Tl4PbTe3 in I4/mcm by r2SCAN+rVV10 => second-order elastic constant C11 57.7 GPa, second-order elastic constant C12 23.3 GPa, second-order elastic constant C13 21.5 GPa, second-order elastic constant C33 51.0 GPa, second-order elastic constant C44 19.2 GPa, second-order elastic constant C66 18.2 GPa
Co3Fe in P2/m by DFT (r2SCAN) => second-order elastic constant C44 81.0 GPa, second-order elastic constant C55 111 GPa, second-order elastic constant C66 137 GPa, second-order elastic constant C15 47.1 GPa, second-order elastic constant C25 -33.0 GPa, second-order elastic constant C35 -13.3 GPa
ordered Ba0.5Sr0.5S in P4/nmm by r2SCAN+rVV10 => second-order elastic constant C11 87.0 GPa, second-order elastic constant C12 43.9 GPa, second-order elastic constant C13 17.6 GPa, second-order elastic constant C33 114 GPa, second-order elastic constant C44 21.7 GPa, second-order elastic constant C66 47.8 GPa
ReSm2C2 in Pnma by DFT (r2SCAN) => second-order elastic constant C11 225 GPa, second-order elastic constant C12 59.7 GPa, second-order elastic constant C13 78.9 GPa, second-order elastic constant C22 273 GPa, second-order elastic constant C23 66.3 GPa, second-order elastic constant C33 192 GPa
Ga2MnTeS3 in P1 by DFT (r2SCAN) => second-order elastic constant C24 -6.8 GPa, second-order elastic constant C25 -1.8 GPa, second-order elastic constant C26 2.3 GPa, second-order elastic constant C34 -4.2 GPa, second-order elastic constant C35 -6.5 GPa, second-order elastic constant C36 1.0 GPa
Ir6Ca4O19 in I23 by DFT (r2SCAN) => second-order elastic constant C11 183 GPa, second-order elastic constant C12 48.3 GPa, second-order elastic constant C44 21.7 GPa
Pt9PdV2 in P4/mmm by DFT (r2SCAN) => second-order elastic constant C11 356 GPa, second-order elastic constant C12 207 GPa, second-order elastic constant C13 198 GPa, second-order elastic constant C33 347 GPa, second-order elastic constant C44 108 GPa, second-order elastic constant C66 129 GPa
NaUI6 in C2 by r2SCAN+U => second-order elastic constant C11 8.6 GPa, second-order elastic constant C12 4.3 GPa, second-order elastic constant C13 4.0 GPa, second-order elastic constant C22 13.1 GPa, second-order elastic constant C23 5.9 GPa, second-order elastic constant C33 14.7 GPa
CaMg2MnS4 in I4/mmm by DFT (r2SCAN) => second-order elastic constant C11 140 GPa, second-order elastic constant C12 32.9 GPa, second-order elastic constant C13 42.6 GPa, second-order elastic constant C33 153 GPa, second-order elastic constant C44 47.4 GPa, second-order elastic constant C66 43.5 GPa
Cs2RbAlAs2 in Ibam by r2SCAN+rVV10 => second-order elastic constant C44 8.7 GPa, second-order elastic constant C55 14.0 GPa, second-order elastic constant C66 4.7 GPa
L21 InAu2Gd by DFT (r2SCAN) => second-order elastic constant C11 118 GPa, second-order elastic constant C12 86.8 GPa, second-order elastic constant C44 28.4 GPa
Co6Fe6Y2P7 in P-6 by DFT (r2SCAN) => second-order elastic constant C11 296 GPa, second-order elastic constant C12 86.7 GPa, second-order elastic constant C13 111 GPa, second-order elastic constant C33 297 GPa, second-order elastic constant C44 129 GPa